non-crystalline In–Ga–Zn oxide with [In]:[Ga]:[Zn] = 10:1:1, In atom (bonded to 5 O and 1 H; to 5 O without the defect; 1.90 Å from the defect) at interstitial H (charge -1; as H on metal; nearest metals In at 1.8 Å, In at 1.9 Å, Ga at 3.1 Å, Ga at 3.3 Å and In at 3.3 Å) by LAK on r²SCAN geometries (remark: such values missed their lab check, which had only other elements; a learned potential made the glass; usually not the lowest form at this charge; includes a lasting rearrangement of the glass) -> ¹¹⁵In NMR quadrupolar coupling parameter C_Q 140 MHz
amorphous indium zinc oxide with an atomic In:Zn ratio of 1:3, In atom (bonded to 5 O; 3.67 Å from the defect) at an O vacancy (charge +2; the missing O was bonded to 1 In and 3 Zn; nearest metals Zn at 2.0 Å, Zn at 2.3 Å, In at 2.6 Å, Zn at 2.7 Å and Zn at 3.3 Å) by HSE06 on r²SCAN geometries (remark: such values missed their lab check, which had only other elements; a learned potential made the glass) -> ¹¹⁵In NMR quadrupolar coupling parameter C_Q 228 MHz
non-crystalline In–Ga–Zn oxide with [In]:[Ga]:[Zn] = 3:1:1, In atom (bonded to 6 O; 2.99 Å from the defect) at interstitial H (charge -1; as H on metal; nearest metals Zn at 1.7 Å, In at 1.9 Å, In at 3.0 Å, In at 3.3 Å and Ga at 3.4 Å) by HSE06 on r²SCAN geometries (remark: such values missed their lab check, which had only other elements; a learned potential made the glass; usually not the lowest form at this charge) -> ¹¹⁵In NMR quadrupolar coupling parameter C_Q -174 MHz
amorphous In-Ga-Zn oxide (In:Ga:Zn = 4:2:3), In atom (bonded to 5 O; to 6 O without the defect; 2.56 Å from the defect) at an O vacancy holding two H (charge 0; as two H on metals; the missing O was bonded to 4 In; nearest metals In at 2.1 Å, In at 2.2 Å, In at 2.6 Å, In at 2.6 Å and In at 3.3 Å) by LAK on r²SCAN geometries (remark: such values missed their lab check, which had only other elements; a learned potential made the glass; the sign means little, as η is near 1) -> ¹¹⁵In NMR quadrupolar coupling parameter C_Q -283 MHz